DFT results

Q: What does DFT (r2SCAN) give for Cl_i at the 90° Shockley partial in Si (silicon) [Fd-3m, No. 227] (Burgers vector 1/6⟨112⟩, line along ⟨110⟩, glide plane (111), core structure: glide set, with the single-period reconstruction, one defect per 15.4 Å of line)?
A: The distance from Cl to its nearest atom (in the bulk, charge +1) is 2.14 Å and the Löwdin charge of Cl (in the bulk, charge +1) is 0.00 e.